Computed values

Calculations on IrSF (P3m1) with HISS yield a calculated band gap of 2.81 eV.